Relaxed structures from a DFT study of interstitial Ru at the 30° Shockley partial in Si (Fd-3m)

They can include metastable forms and reference structures, such as a clean host or a free molecule. Learned potentials proposed many of the starting structures, and made any amorphous part.

The defect in the dipole's cell (RuSi576), relaxed in r2SCAN:
577
Lattice="20.5541 -18.8822 0.9265 19.5229 18.8822 -0.7957 0 0 15.3992" pbc="T T T"
Si 11.995 9.035 -0.317
Si 27.569 9.822 -0.271
Si 25.382 6.671 -0.177
Si 25.363 9.02 -0.185
Si 14.238 9.808 -0.196
Si 14.27 12.174 -0.168
Si 16.549 3.532 -0.085
Si 23.222 3.531 -0.073
Si 16.5 5.888 -0.149
Si 23.172 5.883 -0.126
Si 18.726 6.667 -0.122
Si 18.709 9.023 -0.134
Si 20.932 9.807 -0.132
Si 20.944 12.163 -0.101
Si 23.162 12.95 -0.13
Si 16.514 12.951 -0.103
Si 23.198 15.306 -0.062
Si 21.015 2.741 -0.047
Si 16.611 15.308 0
Si 18.838 16.107 0.007
Si 12.379 -0.41 0.14
Si 18.912 -0.398 0.08
Si 14.55 0.39 0.067
Si 21.117 0.387 0.061
Si 12.42 -2.778 0.264
Si 25.733 -2.748 0.256
Si 28.088 -6.661 0.403
Si 10.289 -6.036 0.433
Si 10.284 -3.727 0.435
Si 30.335 -5.873 0.535
Si 30.342 -3.504 0.496
Si 8.05 -6.728 0.553
Si 5.881 -2.771 0.671
Si 32.613 -2.718 0.826
Si 5.956 -0.39 0.848
Si 3.792 0.411 0.942
Si 39.571 -0.406 1.078
Si 37.385 0.403 1.135
Si 4.066 2.766 1.163
Si 6.334 3.531 1.243
Si 32.824 -0.377 1.283
Si 6.377 5.896 1.319
Si 33.112 3.617 1.437
Si 33.13 5.952 1.478
Si 8.626 6.649 1.519
Si 30.906 2.863 1.634
Si 28.702 6.704 1.592
Si 28.689 9.046 1.622
Si 10.882 9.827 1.591
Si 9.187 -0.624 1.717
Si 10.95 2.696 1.68
Si 13.136 5.881 1.681
Si 26.504 5.891 1.732
Si 15.361 9.027 1.742
Si 24.254 9.8 1.749
Si 13.173 3.518 1.762
Si 26.544 3.537 1.781
Si 19.842 5.881 1.812
Si 15.369 6.666 1.761
Si 22.059 6.665 1.799
Si 22.039 9.018 1.789
Si 17.594 9.806 1.79
Si 24.257 12.149 1.776
Si 17.615 12.165 1.823
Si 19.845 12.952 1.836
Si 17.677 2.744 1.863
Si 24.342 2.745 1.853
Si 19.893 3.527 1.867
Si 19.911 15.308 1.921
Si 22.13 16.107 1.894
Si 15.594 -0.4 2.041
Si 22.251 -0.402 1.988
Si 28.829 -0.397 1.967
Si 11.247 0.369 2.037
Si 17.799 0.391 2.003
Si 24.448 0.392 1.962
Si 17.969 -16.11 2.097
Si 20.194 -15.316 2.079
Si 20.241 -12.959 2.15
Si 20.167 -3.537 2.113
Si 15.72 -2.754 2.125
Si 22.382 -2.754 2.119
Si 15.821 -12.157 2.202
Si 22.471 -12.177 2.167
Si 15.82 -9.809 2.227
Si 22.486 -9.818 2.195
Si 18.036 -9.026 2.191
Si 24.718 -9.04 2.243
Si 18.012 -6.674 2.178
Si 24.706 -6.678 2.221
Si 13.568 -5.907 2.24
Si 20.228 -5.891 2.168
Si 13.523 -3.554 2.19
Si 26.9 -3.53 2.213
Si 11.387 -9.069 2.343
Si 26.938 -5.892 2.3
Si 9.171 -2.884 2.327
Si 29.132 -2.721 2.322
Si 30.89 0.607 2.26
Si 29.202 -9.851 2.404
Si 11.374 -6.731 2.368
Si 31.463 -6.681 2.485
Si 6.944 -5.955 2.497
Si 6.963 -3.616 2.546
Si 33.707 -5.905 2.67
Si 33.752 -3.537 2.744
Si 7.259 0.366 2.698
Si 36.024 -2.775 2.833
Si 2.73 -0.406 2.864
Si 0.544 0.401 2.918
Si 36.298 -0.418 3.043
Si 34.13 0.38 3.129
Si 7.478 2.707 3.151
Si 34.201 2.762 3.305
Si 32.025 6.72 3.421
Si 9.748 3.434 3.537
Si 29.789 3.715 3.521
Si 9.753 5.825 3.478
Si 29.786 6.023 3.532
Si 11.998 9.021 3.542
Si 11.991 6.643 3.583
Si 27.582 9.811 3.573
Si 14.316 2.737 3.729
Si 27.651 2.765 3.708
Si 16.495 5.882 3.702
Si 23.18 5.885 3.721
Si 18.721 6.664 3.73
Si 25.391 6.674 3.665
Si 18.709 9.021 3.716
Si 25.369 9.024 3.661
Si 14.234 9.811 3.655
Si 20.933 9.807 3.718
Si 14.258 12.181 3.681
Si 20.951 12.164 3.749
Si 16.501 12.953 3.749
Si 23.172 12.952 3.719
Si 21.021 2.743 3.801
Si 16.542 3.525 3.768
Si 23.228 3.532 3.773
Si 16.553 15.312 3.833
Si 23.226 15.309 3.788
Si 18.795 16.106 3.849
Si 18.945 -0.396 3.922
Si 25.521 -0.399 3.92
Si 14.438 0.387 3.949
Si 21.145 0.391 3.906
Si 27.696 0.397 3.856
Si 21.281 -16.112 3.997
Si 16.885 -15.313 4.044
Si 23.522 -15.319 4.022
Si 19.042 -2.75 4.023
Si 12.226 -0.428 4.047
Si 16.917 -12.957 4.109
Si 23.577 -12.96 4.095
Si 19.137 -12.172 4.083
Si 19.144 -9.815 4.112
Si 21.367 -9.033 4.117
Si 21.346 -6.677 4.102
Si 16.899 -5.892 4.103
Si 23.572 -5.898 4.129
Si 16.839 -3.54 4.05
Si 23.517 -3.542 4.061
Si 12.414 -2.774 4.122
Si 25.739 -2.748 4.097
Si 25.819 -12.186 4.161
Si 12.506 -9.832 4.242
Si 25.844 -9.819 4.182
Si 14.711 -9.029 4.162
Si 14.69 -6.68 4.154
Si 28.084 -9.039 4.3
Si 28.092 -6.66 4.252
Si 10.245 -5.916 4.29
Si 10.225 -3.555 4.299
Si 30.348 -3.456 4.302
Si 8.047 -6.726 4.402
Si 30.333 -5.845 4.358
Si 5.927 -2.791 4.517
Si 6.138 -0.429 4.639
Si 32.635 -2.738 4.669
Si 3.932 0.393 4.749
Si 30.937 0.609 4.72
Si 32.991 -0.405 5.025
Si 39.506 -0.408 4.957
Si 37.316 0.396 5.02
Si 4.086 2.757 5.003
Si 6.348 3.521 5.077
Si 33.135 3.613 5.248
Si 6.386 5.889 5.16
Si 33.14 5.951 5.319
Si 30.932 2.869 5.351
Si 8.631 6.647 5.364
Si 10.876 9.839 5.434
Si 10.922 2.681 5.546
Si 13.129 5.866 5.538
Si 28.69 6.734 5.488
Si 28.685 9.067 5.495
Si 13.159 3.499 5.619
Si 26.536 3.549 5.629
Si 26.497 5.902 5.588
Si 15.363 6.658 5.611
Si 22.061 6.665 5.646
Si 15.359 9.021 5.588
Si 22.039 9.017 5.638
Si 17.592 9.804 5.637
Si 24.254 9.798 5.597
Si 24.253 12.146 5.63
Si 28.987 -0.353 5.709
Si 17.682 2.745 5.71
Si 24.339 2.749 5.704
Si 19.897 3.528 5.715
Si 19.845 5.882 5.66
Si 17.616 12.164 5.667
Si 19.845 12.952 5.681
Si 22.128 16.108 5.729
Si 15.629 -0.4 5.849
Si 17.824 0.394 5.829
Si 24.436 0.396 5.834
Si 19.899 15.31 5.753
Si 20.186 -15.317 5.935
Si 22.24 -0.4 5.856
Si 17.959 -16.116 5.953
Si 20.237 -12.96 6.002
Si 15.826 -12.154 6.047
Si 22.466 -12.173 6.02
Si 22.486 -9.813 6.046
Si 18.036 -9.025 6.042
Si 18.01 -6.673 6.031
Si 20.225 -5.891 6.019
Si 13.531 -3.555 6.04
Si 20.159 -3.537 5.958
Si 15.727 -2.753 5.969
Si 22.369 -2.753 5.958
Si 11.09 0.349 5.988
Si 15.821 -9.806 6.077
Si 24.719 -9.033 6.094
Si 24.712 -6.67 6.068
Si 13.575 -5.907 6.083
Si 26.946 -5.878 6.144
Si 26.909 -3.51 6.054
Si 29.148 -2.688 6.135
Si 11.387 -9.065 6.17
Si 11.379 -6.729 6.17
Si 29.202 -9.853 6.252
Si 31.446 -6.661 6.324
Si 9.147 -2.874 6.307
Si 6.94 -5.96 6.352
Si 6.949 -3.623 6.427
Si 33.694 -5.904 6.525
Si 33.729 -3.537 6.617
Si 35.996 -2.77 6.691
Si 2.783 -0.404 6.66
Si 0.59 0.398 6.725
Si 7.095 0.395 6.653
Si 36.179 -0.406 6.928
Si 9.144 -0.621 6.963
Si 33.98 0.417 7.021
Si 7.449 2.726 7.022
Si 34.164 2.781 7.157
Si 29.836 3.577 7.335
Si 9.746 5.832 7.333
Si 32.03 6.72 7.264
Si 9.733 3.444 7.394
Si 29.823 5.928 7.365
Si 11.985 6.649 7.431
Si 11.993 9.029 7.386
Si 27.567 9.826 7.43
Si 27.655 2.774 7.545
Si 25.38 6.676 7.517
Si 25.362 9.023 7.512
Si 14.236 9.804 7.5
Si 14.265 12.169 7.52
Si 27.843 0.428 7.648
Si 14.331 2.736 7.577
Si 16.55 3.532 7.616
Si 23.223 3.533 7.623
Si 16.501 5.888 7.551
Si 23.172 5.885 7.573
Si 18.726 6.668 7.579
Si 18.709 9.024 7.566
Si 20.933 9.807 7.568
Si 20.943 12.163 7.599
Si 23.163 12.949 7.57
Si 16.505 12.952 7.592
Si 23.199 15.305 7.638
Si 25.629 -0.387 7.73
Si 21.016 2.742 7.652
Si 16.56 15.312 7.673
Si 18.805 16.107 7.693
Si 21.292 -16.115 7.839
Si 12.379 -0.41 7.841
Si 18.915 -0.396 7.784
Si 14.55 0.39 7.769
Si 21.121 0.389 7.765
Si 16.865 -15.318 7.895
Si 23.531 -15.323 7.862
Si 23.581 -12.963 7.939
Si 19.132 -12.174 7.935
Si 21.349 -6.676 7.949
Si 16.836 -3.536 7.903
Si 23.5 -3.536 7.895
Si 19.043 -2.749 7.876
Si 25.711 -2.74 7.916
Si 16.91 -12.96 7.959
Si 25.823 -12.192 8.005
Si 19.144 -9.817 7.962
Si 25.843 -9.823 8.029
Si 14.707 -9.031 8.012
Si 21.367 -9.033 7.967
Si 14.682 -6.681 8.007
Si 16.892 -5.89 7.955
Si 23.574 -5.893 7.975
Si 12.422 -2.777 7.966
Si 12.494 -9.816 8.09
Si 28.082 -9.04 8.148
Si 28.084 -6.66 8.1
Si 10.289 -6.034 8.134
Si 10.286 -3.726 8.137
Si 30.307 -3.448 8.138
Si 30.32 -5.838 8.208
Si 8.05 -6.725 8.254
Si 5.882 -2.773 8.372
Si 32.581 -2.729 8.537
Si 5.955 -0.392 8.55
Si 3.791 0.41 8.643
Si 39.557 -0.408 8.772
Si 37.365 0.394 8.824
Si 32.852 -0.391 8.936
Si 4.066 2.765 8.863
Si 6.333 3.532 8.944
Si 6.377 5.897 9.019
Si 33.118 3.613 9.119
Si 33.137 5.951 9.17
Si 8.626 6.651 9.219
Si 30.898 2.908 9.285
Si 28.7 6.722 9.298
Si 28.688 9.058 9.326
Si 10.875 9.842 9.281
Si 9.187 -0.624 9.418
Si 10.95 2.696 9.381
Si 13.137 5.881 9.383
Si 26.502 5.908 9.429
Si 15.36 9.029 9.44
Si 24.255 9.799 9.45
Si 24.347 2.751 9.547
Si 13.173 3.518 9.463
Si 26.541 3.559 9.472
Si 19.843 5.881 9.512
Si 15.368 6.668 9.46
Si 22.06 6.665 9.5
Si 22.039 9.017 9.489
Si 17.592 9.81 9.488
Si 24.257 12.148 9.476
Si 17.612 12.169 9.519
Si 19.841 12.954 9.533
Si 24.489 0.4 9.647
Si 17.679 2.744 9.563
Si 19.896 3.527 9.567
Si 19.894 15.311 9.607
Si 22.119 16.108 9.586
Si 15.595 -0.4 9.742
Si 22.28 -0.396 9.683
Si 28.836 -0.369 9.651
Si 11.246 0.369 9.738
Si 17.8 0.392 9.704
Si 17.966 -16.119 9.792
Si 20.191 -15.32 9.778
Si 20.238 -12.963 9.849
Si 20.171 -3.533 9.81
Si 15.723 -2.753 9.827
Si 22.386 -2.749 9.811
Si 30.921 0.643 9.799
Si 15.824 -12.154 9.899
Si 22.468 -12.179 9.867
Si 15.822 -9.806 9.926
Si 22.483 -9.82 9.895
Si 18.038 -9.024 9.89
Si 24.714 -9.042 9.942
Si 18.015 -6.671 9.878
Si 24.7 -6.681 9.917
Si 13.57 -5.905 9.941
Si 20.232 -5.888 9.867
Si 13.526 -3.552 9.892
Si 26.83 -3.534 9.865
Si 29.024 -2.717 9.938
Si 11.388 -9.064 10.044
Si 26.928 -5.892 9.993
Si 9.171 -2.884 10.028
Si 29.199 -9.848 10.103
Si 11.376 -6.727 10.069
Si 31.449 -6.658 10.168
Si 6.945 -5.957 10.199
Si 6.964 -3.618 10.247
Si 33.705 -5.926 10.364
Si 33.732 -3.566 10.439
Si 7.259 0.367 10.398
Si 36.01 -2.777 10.535
Si 2.721 -0.405 10.562
Si 0.531 0.4 10.615
Si 36.287 -0.423 10.741
Si 34.114 0.37 10.81
Si 7.479 2.708 10.851
Si 34.196 2.755 10.995
Si 32.032 6.718 11.116
Si 9.748 3.436 11.237
Si 29.798 3.717 11.209
Si 9.754 5.828 11.178
Si 29.793 6.025 11.229
Si 11.994 9.034 11.235
Si 11.989 6.652 11.28
Si 27.583 9.808 11.282
Si 14.317 2.737 11.429
Si 27.646 2.808 11.4
Si 16.495 5.884 11.402
Si 23.182 5.884 11.422
Si 18.722 6.666 11.429
Si 25.393 6.674 11.369
Si 18.709 9.023 11.414
Si 25.369 9.024 11.364
Si 14.235 9.812 11.354
Si 20.932 9.808 11.417
Si 14.263 12.18 11.381
Si 20.949 12.165 11.446
Si 16.504 12.955 11.449
Si 23.171 12.951 11.418
Si 21.025 2.743 11.5
Si 16.543 3.526 11.467
Si 23.233 3.53 11.472
Si 16.558 15.314 11.533
Si 23.22 15.309 11.482
Si 18.796 16.108 11.544
Si 18.953 -0.395 11.619
Si 25.559 -0.373 11.62
Si 14.438 0.387 11.649
Si 21.157 0.391 11.598
Si 27.746 0.456 11.568
Si 21.277 -16.114 11.696
Si 16.88 -15.316 11.738
Si 23.519 -15.319 11.722
Si 19.052 -2.749 11.725
Si 12.226 -0.428 11.747
Si 16.916 -12.959 11.806
Si 23.577 -12.96 11.795
Si 19.136 -12.172 11.783
Si 19.144 -9.814 11.812
Si 21.368 -9.031 11.816
Si 21.35 -6.673 11.801
Si 16.902 -5.891 11.803
Si 23.576 -5.892 11.828
Si 16.845 -3.539 11.751
Si 23.514 -3.532 11.76
Si 12.415 -2.774 11.822
Si 25.732 -2.726 11.775
Si 25.819 -12.183 11.861
Si 12.51 -9.834 11.94
Si 25.844 -9.815 11.881
Si 14.714 -9.028 11.861
Si 14.692 -6.679 11.854
Si 28.096 -6.644 11.946
Si 30.143 -3.441 11.915
Si 28.084 -9.028 11.999
Si 10.245 -5.916 11.991
Si 30.341 -5.805 12.049
Si 10.226 -3.555 12
Si 8.047 -6.727 12.106
Si 5.922 -2.791 12.214
Si 31.052 0.616 12.176
Si 6.136 -0.428 12.337
Si 32.801 -2.751 12.434
Si 3.929 0.394 12.446
Si 39.495 -0.405 12.659
Si 37.301 0.398 12.725
Si 4.086 2.758 12.702
Si 33.102 -0.389 12.794
Si 6.348 3.524 12.776
Si 33.122 3.591 12.942
Si 6.388 5.893 12.859
Ru 30.885 -1.519 13.002
Si 30.914 2.807 13.029
Si 33.133 5.934 13.016
Si 8.633 6.654 13.062
Si 10.88 9.859 13.129
Si 10.922 2.682 13.245
Si 13.127 5.871 13.235
Si 28.7 6.712 13.196
Si 28.69 9.051 13.2
Si 13.158 3.503 13.316
Si 26.537 3.548 13.338
Si 26.499 5.9 13.293
Si 15.362 6.661 13.311
Si 22.061 6.664 13.346
Si 15.359 9.024 13.289
Si 22.038 9.017 13.337
Si 17.593 9.804 13.337
Si 24.254 9.797 13.299
Si 24.252 12.146 13.33
Si 17.683 2.745 13.409
Si 24.34 2.748 13.409
Si 19.898 3.528 13.414
Si 19.845 5.882 13.358
Si 17.618 12.163 13.367
Si 19.847 12.953 13.38
Si 22.129 16.109 13.426
Si 15.63 -0.4 13.546
Si 28.9 -0.379 13.486
Si 17.826 0.393 13.524
Si 24.443 0.395 13.534
Si 19.903 15.311 13.45
Si 20.181 -15.317 13.634
Si 22.245 -0.4 13.552
Si 17.951 -16.114 13.651
Si 20.235 -12.96 13.701
Si 15.821 -12.163 13.746
Si 22.465 -12.173 13.719
Si 22.485 -9.814 13.745
Si 18.035 -9.028 13.741
Si 18.01 -6.675 13.731
Si 20.228 -5.892 13.72
Si 13.532 -3.557 13.74
Si 20.168 -3.537 13.663
Si 26.856 -3.508 13.744
Si 15.728 -2.754 13.668
Si 22.383 -2.753 13.669
Si 11.089 0.35 13.686
Si 15.819 -9.812 13.776
Si 24.719 -9.035 13.794
Si 24.711 -6.672 13.769
Si 13.575 -5.909 13.783
Si 26.946 -5.878 13.843
Si 29.206 -9.842 13.949
Si 11.388 -9.07 13.869
Si 11.379 -6.733 13.87
Si 31.455 -6.633 14.021
Si 9.144 -2.873 14.005
Si 29.094 -2.817 13.96
Si 6.938 -5.959 14.053
Si 6.945 -3.622 14.125
Si 33.713 -5.899 14.23
Si 33.845 -3.532 14.365
Si 36.074 -2.759 14.428
Si 2.783 -0.403 14.357
Si 0.59 0.4 14.424
Si 7.094 0.396 14.351
Si 9.143 -0.621 14.661
Si 36.182 -0.39 14.656
Si 7.45 2.727 14.721
Si 33.988 0.467 14.789
Si 34.166 2.817 14.873
Si 9.747 5.835 15.03
Si 32.026 6.704 14.964
Si 9.733 3.446 15.092
Si 29.848 3.502 15.052
Si 29.831 5.875 15.069
Si 11.986 6.654 15.129
Si 14.33 2.737 15.274
Si 27.65 2.741 15.25
Si 27.789 0.382 15.39
Si 21.29 -16.114 15.538
Si 25.58 -0.401 15.46
Si 16.871 -15.304 15.598
Si 23.53 -15.322 15.561
Si 23.581 -12.963 15.638
Si 19.135 -12.169 15.635
Si 16.836 -3.539 15.603
Si 23.512 -3.54 15.614
Si 19.043 -2.751 15.577
Si 16.913 -12.951 15.66
Si 25.824 -12.193 15.704
Si 19.145 -9.814 15.662
Si 25.845 -9.824 15.729
Si 14.704 -9.038 15.711
Si 21.369 -9.032 15.667
Si 14.68 -6.687 15.706
Si 21.351 -6.675 15.65
Si 16.89 -5.893 15.655
Si 23.577 -5.895 15.678
Si 12.491 -9.829 15.789
Si 28.083 -9.041 15.847
